Relaxed structures from a DFT study of Mn on W's site at the 1/2⟨111⟩ edge dislocation in W (Im-3m)

They can include metastable forms and reference structures, such as a clean host or a free molecule. Learned potentials proposed many of the starting structures, and made any amorphous part.

The defect in the dipole's cell (MnW608, net moment 0.7 μB), relaxed in PBEsol with the first 428 atoms held:
609
Lattice="39.8148 0 0 0.4843 31.2347 -2.5757 0 0 7.7272" pbc="T T T"
W 0.711 15.689 -1.291
W 3.355 15.82 -1.294
W 16.659 15.759 -1.286
W 6.01 15.929 -1.294
W 14.012 15.882 -1.284
W 8.679 15.984 -1.291
W 11.351 15.967 -1.287
W 0.592 20.234 -1.29
W 3.272 20.339 -1.292
W 16.762 20.297 -1.286
W 5.967 20.417 -1.292
W 11.377 20.444 -1.288
W 14.076 20.389 -1.286
W 8.672 20.455 -1.29
W 0.388 24.712 -1.285
W 3.152 24.807 -1.289
W 16.925 24.777 -1.291
W 5.909 24.88 -1.291
W 8.663 24.918 -1.29
W 11.415 24.911 -1.289
W 14.168 24.861 -1.289
W 22.781 28.905 -1.29
W 19.92 29.047 -1.291
W 37.164 28.962 -1.287
W 40.011 29.091 -1.287
W 3.028 29.21 -1.289
W 17.08 29.177 -1.29
W 5.849 29.31 -1.29
W 14.257 29.289 -1.29
W 8.653 29.368 -1.291
W 11.45 29.361 -1.29
W 5.374 9.097 -0.057
W 7.901 9.272 -0.063
W 0.574 0.068 -0.001
W 17.627 0.074 -0.002
W 3.426 0.197 -0.001
W 14.772 0.211 -0.003
W 6.273 0.311 -0.003
W 11.928 0.324 0
W 9.102 0.365 -0.002
W 26.237 4.12 -0.001
W 29.012 4.095 0
W 31.789 4.123 0.001
W 23.455 4.192 0
W 34.573 4.195 0
W 20.657 4.295 0.002
W 37.372 4.295 -0.003
W 0.37 4.408 -0.006
W 17.84 4.415 0.005
W 3.21 4.536 -0.01
W 14.991 4.553 0.006
W 6.105 4.687 -0.01
W 12.079 4.715 -0.001
W 9.093 4.819 0
W 23.569 8.638 -0.002
W 26.292 8.576 -0.002
W 29.019 8.553 -0.001
W 31.748 8.574 0.001
W 34.474 8.634 0.002
W 20.855 8.729 0.001
W 37.193 8.722 -0.002
W 18.154 8.838 0.008
W 39.901 8.827 -0.008
W 2.76 8.949 -0.023
W 15.489 8.968 0.026
W 10.375 9.293 0.041
W 18.364 13.384 -0.001
W 39.701 13.363 0
W 2.523 13.502 -0.004
W 15.731 13.528 0.002
W 5.157 13.643 -0.005
W 7.801 13.742 -0.004
W 13.098 13.666 0.002
W 10.452 13.753 0
W 2.43 18.047 -0.005
W 5.097 18.148 -0.005
W 15.82 18.071 0.002
W 7.779 18.21 -0.003
W 10.468 18.217 0
W 13.151 18.166 0.002
W 2.308 22.552 -0.002
W 5.031 22.632 -0.004
W 15.933 22.578 -0.001
W 7.758 22.681 -0.003
W 10.486 22.687 -0.001
W 13.212 22.651 0
W 18.875 26.91 -0.005
W 39.164 26.873 0.003
W 2.158 26.983 0
W 16.072 27.02 -0.002
W 4.952 27.076 -0.002
W 7.733 27.134 -0.003
W 10.508 27.145 -0.002
W 13.285 27.104 -0.001
W 27.611 30.897 -0.001
W 30.434 30.887 0.001
W 24.773 30.992 0
W 33.269 30.965 0
W 21.919 31.124 0
W 36.119 31.087 -0.002
W 38.972 31.217 -0.001
W 12.895 9.13 0.063
W 7.845 6.914 1.249
W 25.276 1.925 1.288
W 28.078 1.872 1.288
W 30.875 1.887 1.288
W 22.458 2.027 1.288
W 33.685 1.962 1.288
W 36.509 2.071 1.286
W 19.623 2.152 1.289
W 39.346 2.193 1.285
W 2.385 2.325 1.284
W 16.77 2.29 1.288
W 13.895 2.44 1.286
W 5.261 2.468 1.286
W 8.141 2.579 1.282
W 11.014 2.568 1.288
W 28.098 6.325 1.287
W 30.85 6.332 1.288
W 22.591 6.436 1.289
W 25.346 6.362 1.287
W 33.605 6.383 1.288
W 19.829 6.534 1.292
W 36.365 6.465 1.286
W 17.058 6.646 1.3
W 39.13 6.564 1.281
W 2.091 6.674 1.271
W 4.908 6.789 1.259
W 14.248 6.765 1.31
W 11.331 6.902 1.325
W 36.219 10.936 1.29
W 20.054 11.022 1.287
W 38.894 11.047 1.287
W 17.401 11.149 1.293
W 1.731 11.175 1.279
W 4.355 11.326 1.27
W 14.775 11.3 1.302
W 6.958 11.479 1.267
W 9.565 11.543 1.288
W 12.173 11.461 1.306
W 1.592 15.734 1.284
W 17.539 15.714 1.289
W 14.896 15.844 1.292
W 4.239 15.86 1.281
W 12.24 15.945 1.29
W 6.899 15.955 1.283
W 9.57 15.986 1.287
W 1.483 20.271 1.284
W 17.653 20.261 1.288
W 4.169 20.369 1.283
W 6.868 20.435 1.285
W 12.278 20.431 1.289
W 14.973 20.361 1.29
W 9.574 20.457 1.287
W 1.309 24.746 1.289
W 17.845 24.745 1.283
W 4.072 24.835 1.286
W 15.086 24.836 1.286
W 6.828 24.898 1.285
W 9.58 24.921 1.286
W 12.332 24.899 1.287
W 35.253 28.87 1.289
W 20.871 29.001 1.285
W 38.115 29.006 1.289
W 1.141 29.131 1.288
W 18.025 29.135 1.285
W 3.97 29.246 1.286
W 6.786 29.336 1.285
W 12.383 29.343 1.285
W 15.196 29.255 1.286
W 9.586 29.374 1.285
W 3.644 8.994 2.544
W 6.228 9.16 2.504
W 8.746 9.3 2.54
W 18.579 0.028 2.575
W 1.525 0.112 2.575
W 4.377 0.238 2.574
W 15.724 0.166 2.573
W 7.218 0.338 2.571
W 12.874 0.291 2.574
W 10.042 0.362 2.574
W 27.163 4.106 2.575
W 29.937 4.099 2.576
W 32.716 4.143 2.576
W 24.384 4.164 2.575
W 35.505 4.226 2.575
W 21.591 4.258 2.577
W 38.308 4.331 2.572
W 1.313 4.449 2.568
W 18.781 4.373 2.579
W 15.946 4.505 2.583
W 4.167 4.583 2.566
W 7.089 4.737 2.574
W 13.058 4.661 2.581
W 10.076 4.81 2.566
W 24.476 8.614 2.573
W 27.2 8.563 2.574
W 29.928 8.555 2.576
W 32.656 8.59 2.577
W 21.758 8.696 2.575
W 35.381 8.661 2.577
W 19.052 8.8 2.581
W 38.098 8.755 2.572
W 0.982 8.865 2.564
W 16.375 8.921 2.593
W 13.754 9.07 2.625
W 11.222 9.255 2.642
W 19.244 13.339 2.574
W 37.936 13.276 2.577
W 0.766 13.408 2.574
W 16.608 13.479 2.577
W 3.401 13.55 2.571
W 13.976 13.623 2.578
W 6.037 13.683 2.571
W 11.336 13.732 2.577
W 8.685 13.758 2.573
W 0.66 17.966 2.572
W 16.705 18.033 2.577
W 3.317 18.084 2.57
W 14.043 18.138 2.578
W 5.99 18.174 2.571
W 8.675 18.219 2.573
W 11.364 18.205 2.576
W 0.498 22.487 2.577
W 16.838 22.548 2.574
W 3.215 22.581 2.572
W 14.12 22.63 2.576
W 5.939 22.653 2.572
W 8.667 22.688 2.573
W 11.395 22.68 2.575
W 19.814 26.871 2.57
W 40.102 26.911 2.577
W 3.09 27.016 2.574
W 17.005 26.986 2.572
W 5.88 27.1 2.573
W 8.658 27.144 2.573
W 11.433 27.137 2.574
W 14.212 27.08 2.574
W 28.553 30.881 2.576
W 31.377 30.904 2.578
W 25.72 30.953 2.575
W 34.218 31.004 2.575
W 22.871 31.078 2.576
W 37.07 31.13 2.574
W 20.015 31.216 2.575
W 3.022 6.712 3.841
W 5.87 6.835 3.829
W 5.223 11.382 3.842
W 7.826 11.514 3.846
W 26.212 1.9 3.864
W 29.01 1.869 3.864
W 31.81 1.906 3.864
W 23.399 1.989 3.863
W 34.625 1.996 3.863
W 20.57 2.109 3.864
W 37.454 2.111 3.861
W 0.48 2.236 3.86
W 17.724 2.243 3.864
W 3.342 2.372 3.86
W 14.856 2.39 3.862
W 6.223 2.512 3.862
W 11.973 2.532 3.86
W 9.099 2.584 3.859
W 26.263 6.345 3.862
W 29.015 6.322 3.863
W 31.768 6.345 3.864
W 23.51 6.408 3.863
W 34.524 6.407 3.863
W 20.75 6.499 3.866
W 37.286 6.497 3.86
W 0.238 6.599 3.854
W 17.984 6.607 3.872
W 15.193 6.724 3.884
W 8.96 6.919 3.85
W 12.319 6.864 3.899
W 20.943 10.983 3.861
W 37.113 10.971 3.865
W 18.283 11.105 3.866
W 39.78 11.088 3.86
W 2.609 11.222 3.852
W 15.648 11.246 3.874
W 13.041 11.413 3.883
W 10.437 11.53 3.874
W 39.646 15.643 3.862
W 18.419 15.668 3.863
W 2.473 15.778 3.858
W 15.778 15.802 3.867
W 5.124 15.897 3.857
W 13.127 15.916 3.867
W 7.788 15.974 3.86
W 10.46 15.981 3.864
W 2.377 20.306 3.859
W 15.868 20.331 3.865
W 5.068 20.395 3.859
W 7.77 20.447 3.861
W 13.178 20.412 3.865
W 10.476 20.453 3.863
W 18.767 24.71 3.857
W 39.28 24.678 3.868
W 2.231 24.778 3.863
W 16.005 24.808 3.861
W 4.99 24.859 3.861
W 7.746 24.911 3.861
W 10.498 24.919 3.862
W 13.25 24.882 3.862
W 36.209 28.917 3.865
W 21.824 28.954 3.861
W 39.063 29.049 3.864
W 18.971 29.092 3.86
W 2.086 29.171 3.863
W 16.137 29.217 3.861
W 4.91 29.28 3.861
W 13.319 29.319 3.861
W 7.72 29.356 3.861
W 10.518 29.371 3.861
W 16.676 0.12 5.149
W 5.325 0.277 5.149
W 13.822 0.253 5.149
W 8.161 0.356 5.148
W 36.438 4.259 5.149
W 39.246 4.369 5.146
W 2.259 4.491 5.142
W 5.133 4.634 5.141
W 11.078 4.768 5.137
W 25.384 8.593 5.149
W 39.001 8.79 5.146
W 1.873 8.905 5.135
W 4.513 9.043 5.108
W 7.064 9.223 5.073
W 20.125 13.295 5.148
W 1.645 13.455 5.149
W 4.278 13.598 5.146
W 6.918 13.717 5.147
W 1.544 18.008 5.147
W 4.206 18.118 5.146
W 6.884 18.195 5.147
W 17.742 22.515 5.148
W 4.122 22.608 5.147
W 6.848 22.669 5.148
W 20.755 26.829 5.144
W 17.939 26.949 5.147
W 6.806 27.119 5.148
W 9.583 27.148 5.149
W 15.141 27.052 5.149
W 39.438 0.025 5.15
W 2.475 0.155 5.151
W 10.984 0.347 5.151
W 25.311 4.14 5.151
W 28.088 4.098 5.151
W 30.863 4.108 5.152
W 22.524 4.224 5.152
W 33.644 4.167 5.151
W 19.72 4.334 5.154
W 16.896 4.459 5.158
W 14.028 4.606 5.156
W 8.095 4.783 5.159
W 28.11 8.556 5.15
W 30.838 8.562 5.152
W 33.565 8.611 5.153
W 22.663 8.666 5.15
W 36.287 8.69 5.151
W 19.952 8.763 5.154
W 17.263 8.878 5.163
W 14.616 9.017 5.187
W 12.057 9.2 5.225
W 9.556 9.3 5.156
W 38.819 13.319 5.152
W 17.486 13.431 5.151
W 14.854 13.577 5.154
W 12.218 13.703 5.154
W 9.568 13.762 5.15
W 17.589 17.992 5.153
W 14.932 18.106 5.154
W 9.572 18.221 5.15
W 12.259 18.189 5.153
W 1.403 22.52 5.151
W 15.027 22.606 5.151
W 9.577 22.69 5.15
W 12.304 22.668 5.151
W 38.225 26.834 5.155
W 1.223 26.947 5.152
W 4.022 27.047 5.15
W 12.358 27.123 5.15
W 26.667 30.92 5.15
W 29.493 30.878 5.151
W 32.322 30.931 5.152
W 23.822 31.034 5.152
W 35.168 31.045 5.15
W 20.968 31.17 5.151
W 38.021 31.173 5.15
W 27.145 1.883 6.44
W 29.943 1.875 6.44
W 32.746 1.932 6.439
W 24.338 1.955 6.439
W 35.567 2.032 6.438
W 21.515 2.067 6.44
W 18.675 2.197 6.44
W 38.399 2.151 6.436
W 1.431 2.28 6.436
W 15.814 2.339 6.439
W 4.301 2.42 6.437
W 12.933 2.49 6.436
W 7.182 2.55 6.436
W 10.057 2.582 6.439
W 27.181 6.332 6.438
W 29.933 6.325 6.439
W 24.428 6.383 6.439
W 32.686 6.362 6.44
W 35.444 6.435 6.438
W 21.671 6.467 6.441
W 38.208 6.53 6.435
W 1.163 6.636 6.426
W 18.907 6.569 6.446
W 3.961 6.749 6.413
W 6.849 6.882 6.393
W 21.835 10.947 6.436
W 38.005 11.008 6.439
W 0.849 11.131 6.433
W 19.167 11.063 6.44
W 16.523 11.196 6.447
W 3.483 11.273 6.424
W 6.089 11.435 6.417
W 8.694 11.537 6.429
W 16.128 6.685 6.456
W 13.293 6.811 6.466
W 10.273 6.922 6.451
W 13.906 11.357 6.457
W 11.304 11.501 6.455
W 27.307 19.74 -1.326
W 29.894 19.706 -1.295
W 32.495 19.805 -1.266
W 24.702 19.889 -1.31
W 22.082 20.049 -1.3
W 35.106 19.969 -1.274
W 37.744 20.111 -1.283
W 19.434 20.182 -1.291
W 28.314 24.301 -1.309
W 25.304 24.429 -1.315
W 34.63 24.491 -1.264
W 22.471 24.558 -1.307
W 37.43 24.605 -1.277
W 19.69 24.673 -1.297
W 28.538 28.657 -1.289
W 31.41 28.688 -1.287
W 25.663 28.752 -1.287
W 34.292 28.82 -1.287
W 31.732 24.353 -1.248
W 26.55 22.04 -0.08
W 29.024 13.026 -0.001
W 23.666 13.141 -0.004
W 26.339 13.06 -0.005
W 31.71 13.053 0.003
W 34.388 13.127 0.003
W 37.051 13.236 0.002
W 21.008 13.254 -0.004
W 26.387 17.547 -0.006
W 29.028 17.49 0
W 31.672 17.532 0.006
W 34.312 17.646 0.006
W 23.749 17.671 -0.007
W 21.116 17.815 -0.003
W 36.947 17.789 0.002
W 18.474 17.95 0.001
W 39.591 17.923 -0.002
W 29.044 21.928 -0.009
W 23.989 22.227 -0.04
W 34.077 22.198 0.044
W 36.719 22.336 0.016
W 21.339 22.365 -0.015
W 18.647 22.48 -0.005
W 39.408 22.451 0.004
W 30.492 26.45 -0.009
W 27.519 26.469 0.009
W 24.57 26.636 -0.006
W 33.456 26.603 0.007
W 36.334 26.75 0.007
W 21.701 26.784 -0.008
W 31.528 22.012 0.081
W 25.419 10.834 1.284
W 28.12 10.793 1.286
W 30.826 10.798 1.288
W 33.527 10.85 1.291
W 22.729 10.915 1.284
W 25.474 15.335 1.283
W 28.137 15.27 1.286
W 30.806 15.275 1.291
W 22.822 15.445 1.282
W 33.469 15.35 1.294
W 36.121 15.466 1.292
W 20.18 15.578 1.285
W 38.764 15.599 1.288
W 28.171 19.715 1.293
W 30.758 19.724 1.324
W 25.571 19.83 1.266
W 33.364 19.859 1.311
W 22.958 19.999 1.274
W 35.981 20.02 1.3
W 20.318 20.139 1.283
W 38.627 20.154 1.29
W 29.61 24.305 1.303
W 26.284 24.376 1.254
W 32.72 24.402 1.319
W 23.406 24.518 1.266
W 35.569 24.529 1.308
W 20.614 24.636 1.277
W 38.355 24.642 1.296
W 26.624 28.709 1.288
W 29.496 28.655 1.29
W 32.369 28.727 1.287
W 23.74 28.853 1.287
W 27.382 21.975 2.507
W 24.854 22.174 2.524
W 27.233 13.042 2.572
W 29.92 13.029 2.577
W 24.556 13.109 2.571
W 32.605 13.071 2.579
W 21.892 13.213 2.572
W 35.278 13.16 2.579
W 27.275 17.528 2.579
W 29.903 17.505 2.588
W 24.63 17.626 2.571
W 32.549 17.566 2.585
W 35.189 17.694 2.581
W 21.995 17.768 2.572
W 37.828 17.835 2.577
W 19.356 17.906 2.576
W 29.848 21.9 2.629
W 34.944 22.246 2.608
W 22.228 22.322 2.556
W 19.548 22.443 2.569
W 37.61 22.376 2.587
W 28.518 26.427 2.584
W 31.5 26.498 2.575
W 25.54 26.579 2.569
W 22.651 26.738 2.567
W 34.424 26.657 2.583
W 37.281 26.792 2.582
W 32.355 22.076 2.65
W 26.471 19.779 3.839
W 23.843 19.946 3.846
W 27.269 24.328 3.832
W 24.351 24.476 3.839
W 21.54 24.597 3.85
W 26.318 10.815 3.86
W 29.022 10.788 3.863
W 31.727 10.811 3.865
W 23.624 10.883 3.86
W 34.426 10.875 3.866
W 26.361 15.305 3.859
W 29.026 15.267 3.863
W 31.693 15.294 3.867
W 23.704 15.404 3.857
W 34.354 15.385 3.869
W 21.06 15.533 3.86
W 37.002 15.51 3.866
Mn 29.033 19.67 3.861
W 31.594 19.759 3.887
W 34.222 19.917 3.882
W 21.206 20.095 3.856
W 36.856 20.067 3.871
W 18.546 20.222 3.863
W 39.514 20.195 3.863
W 30.735 24.313 3.888
W 33.681 24.449 3.89
W 36.502 24.567 3.879
W 27.581 28.673 3.862
W 30.452 28.661 3.868
W 24.701 28.803 3.863
W 33.331 28.772 3.864
W 28.128 13.032 5.149
W 25.446 13.081 5.147
W 22.778 13.175 5.147
W 28.154 17.511 5.139
W 30.783 17.516 5.148
W 25.511 17.586 5.141
W 22.873 17.72 5.145
W 20.236 17.861 5.15
W 28.229 21.909 5.086
W 25.719 22.111 5.083
W 23.117 22.276 5.123
W 20.447 22.405 5.141
W 29.499 26.415 5.149
W 26.516 26.524 5.15
W 23.606 26.689 5.144
W 30.816 13.036 5.153
W 33.497 13.098 5.155
W 36.165 13.197 5.154
W 33.431 17.603 5.155
W 36.068 17.741 5.155
W 38.708 17.88 5.15
W 30.691 21.952 5.212
W 33.214 22.143 5.21
W 35.83 22.292 5.173
W 38.507 22.414 5.158
W 32.483 26.55 5.158
W 35.382 26.704 5.159
W 27.219 10.801 6.437
W 29.924 10.791 6.439
W 32.628 10.827 6.442
W 24.521 10.857 6.435
W 35.323 10.905 6.442
W 27.248 15.282 6.435
W 29.915 15.266 6.44
W 32.581 15.32 6.443
W 24.588 15.367 6.432
W 35.238 15.425 6.444
W 21.94 15.488 6.434
W 19.3 15.623 6.438
W 37.884 15.554 6.441
